Computed values

crystal	symmetry	case	functional	remark	result
AsCa2ClMg2Te2	Imm2	-	PBEsol	-	lowest optical phonon frequency at Γ (imaginary shown as negative) -99.48 cm⁻¹; mean high-frequency relative permittivity 7.362; n_avg (long-wavelength limit, mean over directions) 2.713
Co4GdMn	F-43m	-	SevenNet-0 (machine-learned potential)	not the ground state	lowest optical phonon frequency at Γ (imaginary shown as negative) 92.76 cm⁻¹
ZrHf2NbN4	P4/mmm	-	SevenNet-0 (machine-learned potential)	-	lowest optical phonon frequency at Γ (imaginary shown as negative) -66.35 cm⁻¹
BaN2Pb2	P-3m1	on the lattice of BaCd2N2	PET-OMAD-S (machine-learned potential)	-	lowest optical phonon frequency at Γ (imaginary shown as negative) 93.06 cm⁻¹